Calculated properties

- orthorhombic InCuS (Cmme): r²SCAN calculated band-gap energy 0.00 eV
- h-BN (P63/mmc): GW (G₀W₀@PBE) calculated band-gap energy 5.09 eV; vs experimental value: band gap 6.0 eV (hexagonal)
- trigonal ordered AlTe0.25Se0.25S0.5 (P3m1): HSE06@PBE calculated band-gap energy 1.01 eV
- orthorhombic BaPbSn2O6 (Pmm2): B3LYP calculated band-gap energy 2.58 eV
- trigonal ZrSi7C8 (P3m1): B3LYP calculated band-gap energy 2.15 eV
- SnWO5 (Pm), +5.4% shear strain between [100] and [010]: PBE0@PBE (remark: doubtful: the cells may differ in a second way, such as a distortion that only some of them made, so their differences needn't come from the stated change) calculated band-gap energy 3.12 eV
- Rb2TaNbO6 (Fm-3m): rSCAN calculated band-gap energy 2.07 eV
- rhombohedral K4CdP2 (R-3m): HSE06@PBE calculated band-gap energy 1.51 eV